DFT results

amorphous WO₃ with 4.1 OH/nm² (native-oxide model for W) after O-H* + MoOCl₄ → O-MoOCl₃* + HCl, reaction MoOCl3* + H2 → MoHOCl2* + HCl, surface cell area 1.46 nm² by rev-vdW-DF2//r2SCAN+rVV10 (remark: not checked against measurements; one patch of a glass that a learned potential made; the precursor's own reaction is doubtful; the reference surface relaxed to a lower form) → activation barrier (from the adsorbed state) 1.39 eV, transition-state energy (relative to the separated reactants) 1.28 eV, reaction energy (from the separated reactants to the adsorbed products) 0.83 eV, reaction energy (from the separated reactants to the separated products) 1.13 eV, desorption energy of the gaseous product 0.30 eV
bare TiN(100), dicobalt hexacarbonyl tert-butylacetylene adsorbed on a full inhibitor layer of butanethiol (bound by BuSH → C4H9S* + ½ H2; 5.6 per nm²), 1.78 nm² cell by r2SCAN+rVV10 (remark: not checked against measurements; its electronic state is in doubt; the reference layer relaxed to a lower form) → molecular adsorption energy (negative if bound) -0.59 eV
bare Cu(111) surface, bis(ethylcyclopentadienyl)ruthenium adsorbed on a full inhibitor layer of octylphosphonic acid (bound by OctPO3H2 → PC8H18O3* + ½ H2; 5.4 per nm²), less one molecule per cell,, surface cell area 1.48 nm² by optB88-vdW//r2SCAN+rVV10 (remark: not checked against measurements; the reference layer relaxed to a lower form) → molecular adsorption energy (negative if bound) -0.65 eV
amorphous Ta₂O₅ (4.7 OH/nm²) after O-H* + RuCp2 → O-Ru(C₅H₅)* + CpH, H2 adsorbed, A = 1.27 nm², P = 10 Pa by transition-state theory on ωB97M-V//r2SCAN+rVV10 (remark: not checked against measurements; a bond of the adsorbed molecule is much longer than in the gas; one patch of a glass that a learned potential made; the reference surface relaxed to a lower form; the slab has a lower form) → log10 of the equilibrium fractional coverage by the intact molecule, ignoring reactions (250 °C) -5.8
bare W(110) surface, reaction MoOCl4 → MoOCl3* + Cl* at a full inhibitor layer of butanethiol (bound by BuSH → C4H9S* + ½ H2; 6.1 per nm²), surface cell area 1.48 nm² by r2SCAN+rVV10 (remark: not checked against measurements; the inhibitors move aside, over an unknown barrier) → reaction energy (from the separated reactants to the adsorbed products) -1.33 eV
hydroxylated monoclinic ZrO2(-111), with 4.5 bridging OH per nm², carrying the product of O-H* + Ru(cymene)(chd) → O-Ru(cymene)(chd·H)*, reaction Ru(cymene)(chd·H)* + H2 → Ru(chd·H)(H2)* + cymene (with the co-reactant's H-H bond parted), A = 1.33 nm², P = 10 Pa by transition-state theory on rev-vdW-DF2//r2SCAN+rVV10 (remark: not checked against measurements; a higher saddle may lie on the way; a lower path may exist; the saddle covers only part of the step) → log10 of the rate constant of the reaction from the adsorbed state in s⁻¹ (250 °C) 5.8
model ruthenium native oxide, disordered RuO₂ on Ru(0001), OH density 3.8 per nm², reaction [C4H9S]* + Ru(EtCp)2 → EtCp* + [C4H9S]Ru(EtCp) (Ru(EtCp)2 = bis(ethylcyclopentadienyl)ruthenium) at a full inhibitor layer of butanethiol (bound by BuSH + OH* → C4H9S* + H2O; 3.8 per nm²), A = 1.57 nm², P = 10 Pa by transition-state theory on optB88-vdW//r2SCAN+rVV10 (remark: not checked against measurements; its electronic state is in doubt; no saddle was found; one patch of a glass that a learned potential made; the products lie above the transition state; with estimated vibrations) → log10 of the net rate per site in s⁻¹, ignoring competing reactions (150 °C) -34.7, log10 of the net rate per site in s⁻¹, ignoring competing reactions (250 °C) -27.3, log10 of the net rate per site in s⁻¹, ignoring competing reactions (350 °C) -22.2
bare Co(0001) surface, tetrakis(dimethylamido)hafnium adsorbed on a full inhibitor layer of butylphosphonic acid (bound by BuPO3H2 → PC4H10O3* + ½ H2; 5.4 per nm²), surface cell area 1.47 nm² by transition-state theory on optB88-vdW//r2SCAN+rVV10 (remark: not checked against measurements; with estimated vibrations) → log10 of the rate constant of molecular desorption in s⁻¹ (150 °C) 11.2, log10 of the rate constant of molecular desorption in s⁻¹ (250 °C) 12.7
amorphous Si₃N₄ film surface with NH₂ and NH site densities of 4.3 and 4.3 nm⁻², respectively, reaction N-H* + Hf(NMe2)4 → N-Hf(NMe2)3* + HNMe2 (Hf(NMe2)4 = tetrakis(dimethylamido)hafnium) at a full inhibitor layer of octylphosphonic acid (bound by OctPO3H2 + NH2* → PC8H18O3* + NH3; 4.3 per nm²), A = 1.16 nm², P = 10 Pa by transition-state theory on optB88-vdW//r2SCAN+rVV10 (remark: not checked against measurements; from a constrained structure, not a true saddle; its edge-sharing tetrahedra may be unusually reactive; one patch of a glass that a learned potential made; other bonds change too; the slab has a lower form; with estimated vibrations) → log10 of the rate constant of the reaction from the adsorbed state in s⁻¹ (250 °C) -114.5
methylated amorphous SiO2 (a model of SiOCH), with 2.8 Si-CH3 and 1.4 OH per nm², carrying the product of O-H* + Mo(MeCp)(CO)2(NO) → O-Mo(CO)2(NO)* + MeCpH, reaction Mo(CO)2(NO)* + H2 → MoH(CO)2(NO)* + H* (with that H on an atom that held the fragment), A = 1.45 nm², P = 10 Pa by transition-state theory on ωB97M-V//r2SCAN+rVV10 (remark: not checked against measurements; one patch of a glass that a learned potential made; the product can fall back, so it assumes a further step that takes 1 s; the slab may have a lower form; with estimated vibrations) → log10 of the net rate per site in s⁻¹, ignoring competing reactions (150 °C) -19.4, log10 of the net rate per site in s⁻¹, ignoring competing reactions (250 °C) -17.9, log10 of the net rate per site in s⁻¹, ignoring competing reactions (350 °C) -16.9, log10 of the net rate per site in s⁻¹, ignoring competing reactions (450 °C) -16.2
clean TiSi₂(001) with the C54 structure, (cyclopentadienyl)trimethoxohafnium adsorbed, A = 1.57 nm², P = 10 Pa by transition-state theory on rev-vdW-DF2//r2SCAN+rVV10 (remark: not checked against measurements; the slab has a lower form) → log10 of the equilibrium fractional coverage by the intact molecule, ignoring reactions (250 °C) 0.0
Ru(0001) with a (2×2) overlayer of 0.25 ML O in hcp hollow sites, MoO2Cl2 adsorbed on a full inhibitor layer of butanethiol (bound by BuSH → C4H9S* + ½ H2; 5.7 per nm²), surface cell area 1.76 nm² by rev-vdW-DF2//r2SCAN+rVV10 (remark: not checked against measurements) → molecular adsorption energy (negative if bound) -0.50 eV
OH-terminated wurtzite ZnO(0001) with a bridging hydroxyl density of 5.6 nm⁻², reaction [C4H9S]* + Ru(EtCp)2 → EtCp* + [C4H9S]Ru(EtCp) (Ru(EtCp)2 = bis(ethylcyclopentadienyl)ruthenium) at a full inhibitor layer of butanethiol (bound by BuSH + OH* → C4H9S* + H2O; 5.5 per nm²), less one molecule per cell,, A = 1.44 nm², P = 10 Pa by transition-state theory on rev-vdW-DF2//r2SCAN+rVV10 (remark: not checked against measurements; from a constrained structure, not a true saddle; the final products' energy is unknown; the polar slab has an unscreened field; with estimated vibrations) → log10 of the net rate per site in s⁻¹, ignoring competing reactions (150 °C) -63.7, log10 of the net rate per site in s⁻¹, ignoring competing reactions (250 °C) -51.8, log10 of the net rate per site in s⁻¹, ignoring competing reactions (350 °C) -43.7
silicon (100)-(2×1) surface in which every dimer carries one NH₂ group and one hydrogen atom (NH₂ always on the same side of the row), reaction [C4H9S]* + Ru(tmm)(CO)3 → [C4H9S]Ru(tmm)(CO)2* + CO (Ru(tmm)(CO)3 = tricarbonyl(trimethylenemethane)ruthenium) at a full inhibitor layer of butanethiol (bound by BuSH + NH2* → C4H9S* + NH3; 3.4 per nm²), A = 1.18 nm², P = 10 Pa by transition-state theory on r2SCAN+rVV10 (remark: not checked against measurements; a spectator ligand has slipped on or left its metal; an unconfirmed saddle; with estimated vibrations) → log10 of the net rate per site in s⁻¹, ignoring competing reactions (150 °C) -21.0, log10 of the net rate per site in s⁻¹, ignoring competing reactions (250 °C) -17.0, log10 of the net rate per site in s⁻¹, ignoring competing reactions (350 °C) -14.2
hydroxylated rutile SnO₂(110) surface, terminal OH density 4.7 nm⁻² and bridging OH density 4.7 nm⁻², bis(ethylcyclopentadienyl)ruthenium adsorbed, surface cell area 1.29 nm² by HSE06-D3(BJ)//r2SCAN+rVV10 (remark: not checked against measurements; an electron probably moves on adsorption; sensitive to the slab's thickness) → molecular adsorption energy (negative if bound) -0.91 eV
Mo native oxide, modeled as a-MoO₃ with 4.1 OH/nm², Mo(C6H6)2 adsorbed, surface cell area 1.46 nm² by HSE06-D3(BJ)//r2SCAN+rVV10 (remark: not checked against measurements; a structure isn't fully relaxed; one patch of a glass that a learned potential made) → molecular adsorption energy (negative if bound) -2.24 eV
bare Mo(110) surface, reaction C4H9S* + H2 → BuSH + H* at a full inhibitor layer of butanethiol (bound by BuSH → C4H9S* + ½ H2; 5.9 per nm²), surface cell area 1.54 nm² by r2SCAN+rVV10 (remark: this method missed its lab check on layers' densities and losses) → reaction energy (from the separated reactants to the separated products) 1.88 eV
hydroxylated monoclinic HfO2(-111), with 2.3 terminal OH and 2.3 bridging OH per nm², reaction OH* + BuSH → SBu* + H2O (BuSH = butanethiol), 1.31 nm² cell by r2SCAN+rVV10 (remark: this method missed its lab check on barriers; a lower path may exist) → activation barrier (from the adsorbed state) 0.33 eV, transition-state energy (relative to the separated reactants) -0.92 eV
bare β-Mo2N(001), MoO2Cl2 adsorbed, surface cell area 1.44 nm² by r2SCAN+rVV10 (remark: not checked against measurements; r2SCAN+rVV10's magnetism here may be an artefact; the slab has a lower form) → molecular adsorption energy (negative if bound) -5.79 eV
wurtzite CoO(0001) with 5.7 bridging OH per nm² (a model of cobalt's native oxide), reaction O-H* + MoO2Cl2 → O-MoO2Cl* + HCl at a full inhibitor layer of acetylacetone (enol) (bound by Hacac + OH* → C5H7O2* + H2O; 2.8 per nm²), less one molecule per cell,, 1.40 nm² cell, gas at 10 Pa by transition-state theory on r2SCAN+rVV10 (remark: not checked against measurements; other bonds change too; with estimated vibrations) → Arrhenius activation energy of desorption of the gaseous product (400 °C) 0.50 eV, log10 of the prefactor of desorption of the gaseous product in s⁻¹ (400 °C) 16.3, log10 of the rate constant of desorption of the gaseous product in s⁻¹ (400 °C) 12.5
AlN(0001), with NH2 on three in four of the top Al atoms and NH3 on the rest, carrying the product of Ru(PhEt)(Et-chd) → Ru(PhEt)* + Et-chd, H2 adsorbed, 1.00 nm² cell, gas at 10 Pa by transition-state theory on HSE06-D3(BJ)//r2SCAN+rVV10 (remark: not checked against measurements; includes a rearrangement of the surface; the polar slab has an unscreened field; the precursor's own reaction is doubtful) → log10 of the equilibrium fractional coverage by the intact molecule, ignoring reactions (250 °C) -7.8
bare Ru(0001) versus hydroxylated hexagonal La2O3(0001), with 10.0 OH per nm², initial uptake of bis(ethylcyclopentadienyl)ruthenium with no inhibitor, at 10 Pa precursor by transition-state theory on rev-vdW-DF2//r2SCAN+rVV10 (no better than guessing on published processes) (remark: this method missed its lab check on sticking probabilities; first steps on ideal surfaces, not a film's selectivity; the slab has a lower form; this approach missed its lab check on selectivity; uptake on Ru(0001) may be too high) → log10 of the uptake rate on Ru(0001) over that on La2O3 (150 °C) 22.5, log10 of the uptake rate on Ru(0001) over that on La2O3 (250 °C) 19.3, log10 of the uptake rate on Ru(0001) over that on La2O3 (350 °C) 17.0
amorphous Al₂O₃ with 7.2 OH/nm², reaction O-H* + MoO2(acac)2 → O-MoO2(acac)* + Hacac (MoO2(acac)2 = bis(acetylacetonato)dioxomolybdenum) at a full inhibitor layer of acetylacetone (enol) (bound by Hacac + OH* → C5H7O2* + H2O; 3.6 per nm²), surface cell area 1.11 nm² by r2SCAN+rVV10 (remark: one patch of a glass that a learned potential made; the slab has a lower form) → Bader charge of the reacting H atom at the transition state 0.64 e, Bader charge of the reacting Mo atom at the transition state 2.72 e
Ge(100)-(2×1), with one H on each dimer atom, reaction Ge-H* + MoF6 → Ge-MoF5* + HF, 1.28 nm² cell, gas at 10 Pa by transition-state theory on HSE06-D3(BJ)//r2SCAN+rVV10 (remark: r2SCAN+rVV10 missed its lab check on sticking probabilities; an electron probably moves on adsorption; its electronic state is in doubt; the path was followed in a higher electronic state; with estimated vibrations) → log10 of the net rate per site in s⁻¹, ignoring competing reactions (150 °C) -10.1, log10 of the net rate per site in s⁻¹, ignoring competing reactions (250 °C) -8.1, log10 of the net rate per site in s⁻¹, ignoring competing reactions (350 °C) -6.7, log10 of the net rate per site in s⁻¹, ignoring competing reactions (450 °C) -5.7
a-Si₂N₂O surface with 1.7 NH₂ nm⁻², 3.4 OH nm⁻² and 3.4 NH nm⁻², reaction Mo(PhEt)2 → Mo(PhEt)* + PhEt (Mo(PhEt)2 = bis(ethylbenzene)molybdenum), A = 1.18 nm², P = 10 Pa by transition-state theory on optB88-vdW//r2SCAN+rVV10 (remark: r2SCAN+rVV10 missed its lab check on sticking probabilities; a lower path may exist; a spin crossing wasn't calculated; a structure isn't fully relaxed; crowded by its periodic images; its edge-sharing tetrahedra may be unusually reactive; one patch of a glass that a learned potential made; the products lie above the transition state; the saddle may be that of another motion; the slab has a lower form; with estimated vibrations) → log10 of the rate constant of the reaction from the adsorbed state in s⁻¹ (250 °C) -14.3